FeCo3B4 (Pm), +1.5% uniaxial strain along [001] / PET-OMat-S (machine-learned potential) / mean atomic volume 8 Å³/atom
Cd3SSeTe (Imm2, No. 44), -1% biaxial strain in the (001) plane / PBE / mean atomic volume 30 Å³/atom
InGaS2 (P-6m2) / PBE+D3(BJ) / mean atomic volume 24 Å³/atom
AuPt (P-6m2) / EAM (force field) / mean atomic volume 16 Å³/atom